Relaxed structures from a DFT study of Br on O's site in In2O3 (Ia-3)

They can include metastable forms and reference structures, such as a clean host or a free molecule. Learned potentials proposed many of the starting structures, and made any amorphous part.

A periodic cell (BrIn64O95, charge +1), relaxed in HSE06:
160
Lattice="0 -10.157 -10.157 0 -10.157 10.157 -10.157 0 10.157" pbc="T T T"
In 0 -10.165 -10.142
In -2.197 -10.151 -7.623
In 0 -7.614 -7.279
O -0.972 -11.594 -6.422
O -1.42 -8.82 -6.054
In -2.524 -12.37 -5.084
In -5.054 -10.161 -5.064
O -1.372 -13.907 -4.101
O -3.644 -8.818 -4.099
O -4.093 -11.599 -3.735
O -1.346 -11.123 -3.667
O -0.97 -6.498 -3.728
In -0.019 -12.647 -2.862
In -2.196 -15.228 -2.541
In -2.884 -10.166 -2.536
In -2.195 -5.077 -2.548
In -5.083 -12.698 -2.187
O -3.741 -14.269 -1.43
O -6.423 -11.14 -1.408
O -1.348 -9.184 -1.427
O -0.969 -3.668 -1.369
O -0.975 -13.806 -1.343
O -4.109 -8.743 -1.337
O -1.421 -16.576 -0.995
O -3.657 -11.503 -0.967
O -1.428 -6.427 -0.952
In -2.538 -2.833 -0.067
In -5.074 -15.231 0.008
In -2.54 -13.046 0.003
In -7.632 -12.37 0.02
In -5.078 -10.165 0.003
In -0.009 -10.18 -0.03
In -2.548 -7.963 -0.007
In -0.029 -5.082 0.01
O -3.743 -6.407 0.901
O -3.648 -16.575 0.969
O -1.425 -11.51 0.973
O -6.504 -8.821 0.97
O -1.428 -1.32 0.969
O -4.279 -3.534 1.236
O -0.97 -18.882 1.34
O -4.098 -13.814 1.339
O -6.05 -11.582 1.346
O -0.952 -8.784 1.325
O -1.469 -4.042 1.339
O -1.334 -14.269 1.419
O -8.82 -11.159 1.439
O -3.72 -9.163 1.422
O -6.434 -6.04 1.412
In -5.107 -7.629 2.185
In -0.027 -2.565 2.214
In -3.261 -4.928 2.36
In -2.871 -15.237 2.537
In -7.282 -10.163 2.535
In -2.195 -10.165 2.541
In -5.065 -12.699 2.875
In -5.13 -2.478 2.906
Br -1.205 -5.852 3.361
O -8.814 -9.184 3.648
O -4.095 -16.657 3.738
O -1.339 -16.212 3.66
O -6.402 -14.26 3.66
O -0.968 -11.563 3.742
O -3.731 -11.12 3.655
O -6.051 -8.736 3.736
O -4.11 -6.492 3.719
O -6.426 -4.108 3.657
O -3.729 -0.965 3.661
O -9.143 -13.832 3.802
O -3.645 -13.889 4.097
O -6.486 -11.49 4.096
O -1.363 -8.782 4.102
O -8.733 -6.419 4.099
O -3.711 -3.708 4.084
In -2.53 -17.435 5.079
In -5.059 -15.235 5.074
In -0.001 -15.238 5.073
In -7.573 -12.999 5.087
In -2.539 -12.357 5.078
In -10.154 -10.152 5.069
In -5.09 -10.167 5.073
In -0.009 -10.181 5.129
In -7.623 -7.958 5.071
In -2.583 -7.356 5.142
In -5.097 -5.084 5.091
In -7.625 -2.893 5.086
In -9.911 -15.231 5.325
O -1.416 -13.893 6.037
O -8.734 -11.483 6.046
O -6.482 -16.576 6.062
O -3.675 -8.846 6.065
O -6.501 -6.425 6.057
O -6.024 -13.814 6.408
O -4.108 -11.575 6.411
O -9.188 -8.726 6.415
O -0.949 -6.513 6.394
O -6.051 -3.664 6.432
O -6.4 -19.362 6.525
O -3.729 -16.214 6.503
O -1.35 -11.139 6.517
O -6.422 -9.184 6.494
O -3.723 -6.071 6.49
O -8.811 -4.12 6.493
O -8.733 -14.173 6.625
In -5.057 -17.782 7.277
In -5.103 -7.623 7.286
In -7.232 -15.249 7.635
In -2.885 -10.163 7.628
In -7.962 -10.14 7.612
In -7.284 -5.073 7.628
In -5.088 -12.677 7.944
In -10.156 -17.796 7.978
In -10.155 -7.614 7.963
O -8.817 -16.216 8.717
O -3.745 -14.249 8.71
O -6.426 -11.116 8.735
O -1.347 -9.188 8.738
O -8.826 -6.036 8.748
O -6.066 -16.684 8.807
O -9.183 -11.566 8.812
O -4.109 -8.722 8.81
O -6.05 -6.488 8.813
O -9.188 -1.436 8.831
O -8.739 -18.985 9.202
O -6.522 -13.873 9.157
O -3.674 -11.477 9.169
O -8.735 -8.807 9.179
O -6.513 -3.738 9.205
In -10.153 -15.228 10.146
In -5.141 -15.227 10.077
In -5.086 -10.133 10.149
In -7.598 -7.265 10.136
In -7.637 -17.44 10.166
In -7.624 -12.337 10.154
In -2.536 -7.955 10.157
O -8.733 -13.879 11.12
O -6.5 -8.796 11.134
O -8.784 -3.765 11.17
O -9.193 -16.648 11.491
O -6.064 -11.547 11.494
O -9.133 -6.547 11.5
O -8.817 -11.106 11.578
O -3.738 -9.183 11.572
O -6.407 -6.04 11.586
In -10.155 -12.689 12.352
In -5.068 -7.61 12.357
In -7.97 -15.227 12.69
In -7.226 -10.177 12.687
In -7.941 -5.092 12.724
In -9.894 -7.899 12.929
O -9.188 -13.808 13.889
O -8.732 -9.308 13.886
O -6.024 -8.745 13.899
O -6.501 -11.497 14.293
O -8.684 -6.485 14.297
In -7.563 -7.998 15.283
O -8.733 -11.515 16.23
O -9.173 -8.75 16.597
In -10.148 -12.712 17.432
In -7.957 -10.175 17.798

A periodic cell (BrIn64O95, charge +2, net moment 1 μB), relaxed in HSE06:
160
Lattice="0 -10.157 -10.157 0 -10.157 10.157 -10.157 0 10.157" pbc="T T T"
In -2.317 -9.903 -7.358
O -1.007 -11.517 -6.541
O -1.36 -8.74 -5.944
In -2.548 -12.354 -5.078
O -1.422 -13.883 -4.125
O -3.656 -8.816 -4.127
O -4.104 -11.581 -3.727
O -1.336 -11.125 -3.705
O -0.938 -6.511 -3.746
In -2.881 -10.156 -2.55
In -2.16 -5.138 -2.62
In -2.205 -15.212 -2.539
In -5.077 -12.695 -2.192
O -3.739 -14.249 -1.419
O -0.977 -13.789 -1.351
O -6.432 -11.134 -1.426
O -1.338 -9.195 -1.433
O -0.952 -3.75 -1.366
O -4.112 -8.734 -1.35
O -1.417 -16.548 -0.974
O -3.664 -11.486 -0.968
O -1.426 -6.419 -0.966
In -2.617 -3.473 -0.072
In -5.07 -15.218 -0.001
In -0.005 -15.208 -0.002
In -2.54 -13.019 0.001
In -7.628 -12.36 -0.018
In -5.095 -10.157 -0.007
In -2.543 -7.976 -0.006
O -3.649 -16.544 0.972
O -1.412 -11.489 0.974
O -6.527 -8.828 0.982
O -3.659 -6.424 0.959
O -4.108 -13.788 1.346
O -6.103 -11.58 1.348
O -0.978 -8.734 1.339
O -4.169 -3.763 1.336
O -0.961 -18.9 1.398
O -1.338 -14.245 1.42
O -8.906 -11.128 1.422
O -3.749 -9.198 1.421
O -6.437 -6.082 1.453
O -1.313 -4.136 1.464
In -5.079 -7.649 2.208
In -2.874 -15.21 2.537
In -2.201 -10.159 2.542
In -7.276 -10.164 2.555
In -2.908 -5.13 2.591
In -5.084 -12.691 2.883
In -10.123 -7.576 2.907
In -0.006 -7.629 2.88
In -5.088 -2.543 2.88
O -6.425 -14.267 3.648
O -4.098 -16.647 3.728
O -1.338 -16.187 3.663
O -0.978 -11.579 3.739
O -3.742 -11.124 3.686
O -8.808 -9.185 3.655
O -4.122 -6.517 3.748
O -1.343 -6.058 3.662
O -6.416 -4.107 3.654
O -3.76 -0.952 3.7
O -9.173 -13.831 3.766
O -6.049 -8.748 3.751
O -3.665 -13.886 4.118
O -6.501 -11.506 4.118
O -1.43 -8.815 4.109
O -8.717 -6.412 4.116
O -3.664 -3.722 4.084
In -2.549 -17.389 5.096
In -5.086 -15.247 5.056
In -7.613 -13.049 5.08
In -2.539 -12.353 5.082
In -10.113 -10.168 5.082
In -5.083 -10.161 5.097
In 0 -10.156 5.066
In -7.602 -7.959 5.09
In -2.538 -7.275 5.083
In -10.138 -5.062 5.075
In -5.086 -5.076 5.086
In -0.004 -5.09 5.089
In -7.616 -2.885 5.081
In -5.11 -0.007 5.103
O -6.498 -16.587 6.041
O -8.725 -11.51 6.046
O -1.412 -13.884 6.05
O -3.655 -8.806 6.057
O -6.493 -6.423 6.057
O -6.07 -13.841 6.394
O -9.16 -8.745 6.423
O -0.984 -6.482 6.415
O -6.047 -3.654 6.42
O -6.422 -19.341 6.493
O -3.74 -16.217 6.481
O -8.822 -14.268 6.497
O -4.101 -11.572 6.484
O -1.341 -11.123 6.506
O -6.404 -9.188 6.522
O -3.733 -6.043 6.497
O -8.814 -4.098 6.515
In -5.08 -17.786 7.265
In -10.154 -12.694 7.272
In -5.069 -7.609 7.284
In -7.298 -15.26 7.594
In -7.947 -10.16 7.623
In -2.824 -10.083 7.581
In -7.263 -5.079 7.612
In -10.138 -17.717 7.92
In -5.149 -12.744 7.904
In -10.147 -7.643 7.958
O -3.826 -14.378 8.618
O -8.824 -16.182 8.741
O -6.373 -11.141 8.736
O -1.28 -9.117 8.742
O -8.795 -6.075 8.722
O -6.079 -16.679 8.8
O -9.157 -11.578 8.806
O -4.067 -8.752 8.834
O -6.03 -6.504 8.819
O -9.199 -1.379 8.826
O -8.63 -18.903 9.106
O -3.665 -11.504 9.138
O -6.516 -13.905 9.171
O -8.726 -8.825 9.187
O -6.512 -3.741 9.185
In -9.947 -20.096 10.137
In -7.604 -7.28 10.142
In -7.611 -17.404 10.173
In -5.177 -15.307 10.161
In -7.611 -12.355 10.165
In -10.15 -10.159 10.159
In -5.116 -10.095 10.172
In -2.52 -7.912 10.171
In -10.091 -5.131 10.15
Br -1.955 -11.338 10.751
O -8.723 -13.892 11.134
O -6.515 -8.805 11.136
O -8.738 -3.735 11.144
O -9.192 -16.652 11.493
O -6.011 -11.567 11.491
O -9.165 -6.515 11.503
O -8.796 -11.133 11.574
O -3.756 -9.103 11.625
O -6.42 -6.04 11.565
In -10.154 -12.687 12.355
In -5.107 -7.572 12.365
In -10.092 -2.596 12.424
In -7.965 -15.222 12.704
In -7.276 -10.156 12.705
In -7.944 -5.108 12.709
O -8.821 -9.188 13.806
O -9.18 -13.805 13.895
O -6.057 -8.731 13.892
O -6.506 -11.505 14.258
O -8.743 -6.423 14.262
In -7.624 -7.962 15.224
O -8.743 -11.504 16.202
O -9.189 -8.732 16.563
In -10.155 -12.686 17.439
In -7.944 -10.172 17.728

A periodic cell (BrIn64O95, charge +3), relaxed in HSE06:
160
Lattice="0 -10.157 -10.157 0 -10.157 10.157 -10.157 0 10.157" pbc="T T T"
In -2.191 -10.16 -7.609
O -0.963 -11.597 -6.409
O -1.402 -8.827 -6.062
In -2.559 -12.348 -5.082
O -1.412 -13.886 -4.086
O -3.629 -8.832 -4.134
O -4.117 -11.571 -3.735
O -1.365 -11.106 -3.673
O -0.979 -6.505 -3.75
In -0.128 -12.601 -2.811
In -2.247 -15.239 -2.539
In -2.882 -10.162 -2.533
In -2.196 -5.074 -2.54
In -5.103 -12.694 -2.208
In -0.002 -7.621 -2.202
O -3.751 -14.261 -1.418
O -6.432 -11.1 -1.419
O -1.338 -9.188 -1.427
O -1.012 -13.835 -1.305
O -4.091 -8.759 -1.339
O -0.977 -3.638 -1.333
O -1.33 -16.624 -0.992
O -3.668 -11.506 -0.986
O -1.428 -6.412 -0.977
In -2.59 -13.008 0.021
In -7.616 -12.345 0.004
In -5.054 -10.185 0.006
In -10.145 -10.144 0.039
In -2.523 -7.959 -0.003
In -0.001 -5.08 0.01
In -2.507 -2.869 0.013
In -5.014 -5.062 0.145
In -0.18 -15.204 0.173
O -3.639 -16.566 0.944
O -1.421 -11.493 0.965
O -6.465 -8.871 1.009
O -3.63 -6.428 1.013
O -1.404 -1.331 0.994
O -0.952 -18.872 1.337
O -4.122 -13.826 1.335
O -6.043 -11.589 1.339
O -0.967 -8.734 1.338
O -8.8 -11.11 1.422
O -3.723 -9.19 1.416
O -1.323 -4.1 1.442
O -4.06 -3.622 1.373
O -1.393 -14.198 1.499
O -6.405 -6.077 1.461
In -5.026 -7.65 2.239
In -2.893 -15.252 2.533
In -2.19 -10.155 2.537
In -7.259 -10.172 2.557
In -2.875 -5.056 2.56
In -5.045 -12.676 2.859
In -10.144 -7.628 2.878
In -5.081 -2.526 2.9
O -1.322 -16.214 3.627
O -6.415 -14.252 3.641
O -1.368 -6.084 3.615
O -6.414 -4.1 3.646
O -4.058 -16.697 3.708
O -0.973 -11.581 3.734
O -3.725 -11.126 3.664
O -8.802 -9.199 3.657
O -6.041 -8.735 3.747
O -4.116 -6.486 3.749
O -3.731 -0.972 3.654
O -9.169 -13.812 3.825
O -8.735 -6.431 4.043
O -3.638 -13.89 4.078
O -6.471 -11.478 4.094
O -1.423 -8.818 4.104
O -3.655 -3.741 4.129
In -5.019 -15.261 4.939
In -7.563 -12.985 5.01
In -2.591 -7.3 5.049
In -0.126 -5.082 4.971
In -2.504 -17.447 5.071
In -0.003 -15.228 5.065
In -2.53 -12.352 5.08
In -10.146 -10.176 5.063
In -5.064 -10.141 5.079
In -7.62 -7.964 5.076
In -5.099 -5.078 5.091
In -7.62 -2.884 5.081
O -6.385 -16.585 5.996
O -1.429 -13.892 6.053
O -8.761 -11.629 6.08
O -3.666 -8.813 6.065
O -6.527 -6.428 6.051
O -5.985 -13.689 6.341
O -4.098 -11.566 6.422
O -9.19 -8.78 6.414
O -1.04 -6.516 6.386
O -6.067 -3.661 6.42
O -6.436 -19.332 6.478
O -3.784 -16.184 6.524
O -1.342 -11.113 6.5
O -6.43 -9.206 6.5
O -3.763 -6.058 6.509
O -8.833 -4.109 6.493
O -8.964 -14.393 6.679
In -5.02 -17.889 7.24
In -0.005 -12.682 7.278
In -5.106 -7.619 7.287
In -6.353 -15.223 7.614
In -7.965 -10.162 7.624
In -2.915 -10.173 7.608
In -7.298 -5.078 7.618
In -0.25 -7.859 7.816
Br -8.868 -15.663 7.92
In -5.027 -12.582 8.01
O -3.787 -14.291 8.717
O -8.831 -6.048 8.745
O -9.194 -11.577 8.824
O -6.433 -11.126 8.756
O -1.402 -9.276 8.787
O -4.112 -8.736 8.819
O -6.069 -6.494 8.819
O -9.189 -1.338 8.819
O -5.998 -16.776 8.91
O -8.782 -18.738 9.106
O -6.391 -13.881 9.246
O -3.637 -11.486 9.222
O -8.734 -8.813 9.179
O -6.522 -3.722 9.179
In -5.102 -5.074 10.149
In -7.623 -12.353 10.166
In -10.153 -10.139 10.165
In -5.084 -10.144 10.182
In -2.558 -7.971 10.179
In -7.624 -7.274 10.157
In -7.528 -17.528 10.281
O -8.766 -13.91 11.097
O -6.503 -8.814 11.13
O -8.735 -3.72 11.172
O -9.163 -16.643 11.37
O -6.05 -11.588 11.501
O -9.178 -6.494 11.518
O -8.807 -11.129 11.576
O -3.727 -9.183 11.59
O -6.411 -6.054 11.592
In -5.082 -7.628 12.337
In -10.142 -12.654 12.366
In -10.146 -2.533 12.366
In -7.951 -15.211 12.693
In -7.269 -10.156 12.695
In -7.957 -5.093 12.701
In -10.151 -7.64 13.031
O -8.806 -9.18 13.806
O -9.179 -13.812 13.877
O -6.047 -8.725 13.893
O -6.506 -11.495 14.265
O -8.758 -6.402 14.306
In -10.149 -10.189 15.2
In -5.08 -10.166 15.214
In -7.617 -7.955 15.217
O -8.735 -11.509 16.212
O -9.204 -8.775 16.544
In -7.957 -10.152 17.755

A periodic cell (BrIn64O95, charge +2, net moment 1 μB), relaxed in HSE06:
160
Lattice="0 -10.157 -10.157 0 -10.157 10.157 -10.157 0 10.157" pbc="T T T"
In -2.193 -10.168 -7.604
O -0.964 -11.6 -6.406
O -1.404 -8.83 -6.051
In -2.543 -12.362 -5.07
O -1.401 -13.912 -4.069
O -3.635 -8.827 -4.123
O -0.954 -6.5 -3.751
O -4.109 -11.576 -3.735
O -1.347 -11.135 -3.657
In -0.069 -12.659 -2.826
In -2.24 -15.25 -2.522
In -2.877 -10.161 -2.54
In -2.177 -5.073 -2.544
In -5.097 -12.696 -2.207
O -3.761 -14.261 -1.418
O -6.427 -11.11 -1.423
O -1.337 -9.188 -1.431
O -1.034 -13.82 -1.282
O -4.095 -8.74 -1.345
O -0.957 -3.645 -1.339
O -1.409 -16.633 -0.962
O -3.67 -11.494 -0.986
O -1.418 -6.417 -0.98
In -2.592 -12.999 0.018
In -7.616 -12.351 0.002
In -10.141 -10.161 0.043
In -5.062 -10.168 -0.006
In -2.524 -7.958 -0.007
In -2.509 -2.88 0.008
In -5.021 -5.072 0.065
In -0.212 -15.215 0.208
O -3.657 -16.571 0.963
O -1.42 -11.485 0.967
O -6.478 -8.844 0.982
O -3.638 -6.425 0.991
O -1.407 -1.344 0.995
O -0.967 -18.89 1.348
O -4.127 -13.82 1.332
O -6.041 -11.576 1.333
O -0.964 -8.728 1.335
O -8.8 -11.125 1.431
O -3.729 -9.184 1.412
O -6.418 -6.066 1.417
O -1.327 -4.109 1.43
O -4.078 -3.643 1.361
O -1.406 -14.185 1.525
In -5.044 -7.63 2.211
In -2.906 -15.252 2.544
In -7.26 -10.159 2.542
In -2.19 -10.145 2.532
In -2.872 -5.063 2.552
In -5.049 -12.672 2.857
In -10.145 -7.633 2.879
In -5.073 -2.534 2.892
O -1.324 -16.217 3.629
O -6.405 -14.249 3.64
O -1.347 -6.057 3.641
O -6.411 -4.106 3.644
O -4.071 -16.688 3.718
O -0.968 -11.571 3.733
O -3.722 -11.12 3.657
O -8.803 -9.196 3.655
O -6.042 -8.727 3.731
O -4.113 -6.487 3.735
O -3.729 -0.978 3.662
O -9.168 -13.815 3.782
O -3.631 -13.878 4.077
O -6.468 -11.473 4.085
O -1.421 -8.813 4.099
O -8.73 -6.427 4.052
O -3.648 -3.74 4.126
In -5.003 -15.239 4.978
In -7.566 -12.983 5.007
In -2.581 -7.286 5.048
In -0.057 -5.094 5.039
In -2.503 -17.444 5.077
In -2.523 -12.343 5.076
In -10.148 -10.175 5.073
In -5.062 -10.135 5.069
In -7.619 -7.962 5.072
In -5.092 -5.077 5.086
In -7.615 -2.886 5.078
In -5.076 -0.007 5.069
O -6.39 -16.572 5.986
O -1.419 -13.886 6.044
O -6.522 -6.425 6.047
O -8.737 -11.563 6.055
O -3.662 -8.807 6.058
O -5.932 -13.696 6.329
O -4.092 -11.56 6.415
O -9.185 -8.765 6.414
O -1.05 -6.547 6.399
O -6.061 -3.659 6.417
O -6.43 -19.32 6.492
O -3.729 -16.194 6.497
O -8.805 -14.217 6.491
O -1.336 -11.109 6.499
O -6.423 -9.197 6.491
O -3.765 -6.051 6.506
O -8.823 -4.111 6.491
In -5.023 -17.826 7.247
In -5.099 -7.616 7.281
In -6.678 -15.164 7.539
In -7.956 -10.16 7.617
In -2.92 -10.175 7.607
In -7.29 -5.08 7.616
In -0.249 -7.877 7.838
In -5.015 -12.616 7.996
In -10.151 -7.62 7.954
Br -8.971 -15.83 8.198
O -3.733 -14.27 8.729
O -6.425 -11.128 8.743
O -8.82 -6.052 8.743
O -6.017 -16.699 8.843
O -9.186 -11.584 8.815
O -1.412 -9.292 8.796
O -4.122 -8.741 8.817
O -6.065 -6.498 8.817
O -9.184 -1.373 8.819
O -8.792 -18.851 9.149
O -6.403 -13.869 9.203
O -3.641 -11.49 9.217
O -8.731 -8.818 9.178
O -6.52 -3.727 9.178
In -7.557 -17.502 10.221
In -7.623 -12.361 10.157
In -5.09 -10.154 10.174
In -10.153 -10.145 10.155
In -2.576 -7.986 10.19
In -7.622 -7.277 10.158
In -10.15 -5.081 10.162
In -5.101 -5.077 10.151
O -8.773 -13.905 11.113
O -6.504 -8.816 11.133
O -8.732 -3.728 11.156
O -9.182 -16.657 11.407
O -6.054 -11.593 11.499
O -9.177 -6.496 11.517
O -8.805 -11.124 11.57
O -3.74 -9.195 11.596
O -6.418 -6.055 11.589
In -5.087 -7.626 12.347
In -10.137 -12.649 12.368
In -10.149 -2.545 12.365
In -7.949 -15.218 12.685
In -7.267 -10.16 12.696
In -7.954 -5.087 12.702
In -10.153 -7.627 13.036
O -8.804 -9.18 13.806
O -9.175 -13.81 13.88
O -6.045 -8.733 13.896
O -6.499 -11.498 14.265
O -8.742 -6.413 14.301
In -10.153 -15.229 15.218
In -10.145 -10.182 15.202
In -7.61 -7.958 15.225
O -8.728 -11.508 16.208
O -9.2 -8.779 16.552
In -10.153 -12.685 17.431
In -7.955 -10.157 17.765

A periodic cell (BrIn64O95, charge +1), relaxed in HSE06:
160
Lattice="0 -10.157 -10.157 0 -10.157 10.157 -10.157 0 10.157" pbc="T T T"
In -2.307 -9.896 -7.339
O -0.977 -11.521 -6.456
O -1.351 -8.733 -5.93
In -2.539 -12.354 -5.073
O -1.424 -13.889 -4.118
O -3.658 -8.819 -4.132
O -4.106 -11.584 -3.728
O -1.337 -11.126 -3.675
O -0.943 -6.502 -3.741
In -0.002 -12.697 -2.881
In -2.173 -5.131 -2.603
In -2.205 -15.223 -2.539
In -2.884 -10.156 -2.549
In -5.076 -12.698 -2.192
O -3.74 -14.256 -1.424
O -6.423 -11.133 -1.432
O -1.347 -9.189 -1.43
O -4.117 -8.734 -1.358
O -0.995 -3.713 -1.373
O -0.982 -13.803 -1.348
O -1.419 -16.56 -0.978
O -3.66 -11.492 -0.969
O -1.422 -6.427 -0.973
In -2.72 -3.261 -0.154
In -5.072 -15.232 -0.007
In -0.005 -15.218 -0.003
In -2.542 -13.029 -0.001
In -7.62 -12.354 -0.01
In -5.09 -10.155 -0.009
In -0.006 -10.159 0
In -2.546 -7.971 -0.01
Br -1.718 -1.206 0.772
O -3.65 -16.565 0.959
O -1.419 -11.497 0.974
O -6.519 -8.818 0.978
O -3.667 -6.436 0.959
O -4.11 -13.806 1.337
O -6.073 -11.579 1.338
O -0.98 -8.735 1.338
O -4.178 -3.745 1.326
O -0.939 -18.842 1.404
O -1.341 -14.254 1.419
O -8.842 -11.107 1.431
O -3.745 -9.195 1.41
O -6.429 -6.067 1.446
O -1.36 -4.111 1.411
In 0 -12.688 2.197
In -5.071 -7.638 2.202
In -2.879 -15.226 2.529
In -2.201 -10.159 2.533
In -2.894 -5.108 2.548
In -7.259 -10.157 2.558
In -5.079 -12.694 2.874
In -10.11 -7.564 2.917
In -0.008 -7.624 2.877
In -5.086 -2.549 2.882
O -6.426 -14.267 3.642
O -3.739 -11.128 3.644
O -4.102 -16.658 3.715
O -1.337 -16.182 3.665
O -0.976 -11.578 3.739
O -8.796 -9.175 3.669
O -6.034 -8.74 3.747
O -4.11 -6.506 3.74
O -1.344 -6.052 3.655
O -6.416 -4.11 3.663
O -3.754 -0.953 3.703
O -9.172 -13.833 3.766
O -3.664 -13.896 4.102
O -6.499 -11.505 4.107
O -1.431 -8.815 4.103
O -8.711 -6.402 4.123
O -3.657 -3.721 4.082
In -2.549 -17.384 5.096
In -5.087 -15.244 5.052
In -7.608 -13.043 5.082
In -2.545 -12.355 5.07
In -10.107 -10.167 5.1
In -5.064 -10.158 5.084
In -0.01 -10.155 5.071
In -7.595 -7.958 5.094
In -2.544 -7.283 5.082
In -5.076 -5.08 5.084
In -0.006 -5.091 5.086
In -7.615 -2.886 5.085
In -5.11 -0.011 5.099
O -6.501 -16.584 6.035
O -1.418 -13.887 6.041
O -8.719 -11.509 6.058
O -3.64 -8.821 6.078
O -6.487 -6.424 6.06
O -6.067 -13.832 6.396
O -4.11 -11.586 6.396
O -9.163 -8.734 6.434
O -0.983 -6.488 6.409
O -6.046 -3.658 6.422
O -6.424 -19.341 6.485
O -3.742 -16.222 6.466
O -8.824 -14.266 6.494
O -1.344 -11.13 6.513
O -6.405 -9.19 6.513
O -3.733 -6.051 6.501
O -8.814 -4.094 6.518
In -5.082 -17.782 7.257
In -0.006 -12.682 7.289
In -5.059 -7.633 7.289
In -7.292 -15.246 7.596
In -2.865 -10.185 7.641
In -7.961 -10.149 7.631
In -7.266 -5.084 7.617
In -10.149 -17.731 7.918
In -5.146 -12.696 7.909
In -10.15 -7.626 7.969
O -3.843 -14.437 8.61
O -8.828 -16.182 8.733
O -6.448 -11.126 8.744
O -8.804 -6.051 8.74
O -6.08 -16.68 8.792
O -9.199 -11.574 8.812
O -1.277 -9.144 8.751
O -4.067 -8.785 8.841
O -6.032 -6.514 8.814
O -9.181 -1.373 8.825
O -8.611 -18.891 9.092
O -3.74 -11.627 9.118
O -6.527 -13.902 9.168
O -8.744 -8.812 9.196
O -6.509 -3.742 9.188
In -5.159 -15.299 10.146
In -7.609 -7.285 10.149
In -9.911 -20.069 10.15
In -7.601 -17.39 10.168
In -7.627 -12.352 10.153
In -5.069 -10.188 10.158
In -2.512 -7.943 10.168
In -10.145 -5.098 10.16
O -8.733 -13.887 11.133
O -6.488 -8.827 11.112
O -8.746 -3.724 11.147
O -9.174 -16.641 11.495
O -6.031 -11.586 11.503
O -9.179 -6.502 11.501
O -8.807 -11.129 11.573
O -3.736 -9.134 11.623
O -6.423 -6.051 11.564
In -5.1 -7.599 12.341
In -10.093 -2.584 12.432
In -7.959 -15.215 12.701
In -7.273 -10.156 12.69
In -7.95 -5.105 12.699
O -8.821 -9.189 13.802
O -9.179 -13.802 13.894
O -6.057 -8.736 13.884
O -6.506 -11.506 14.261
O -8.742 -6.423 14.26
In -10.143 -15.212 15.237
In -7.624 -7.963 15.216
O -8.746 -11.504 16.199
O -9.189 -8.735 16.559
In -7.941 -10.177 17.723
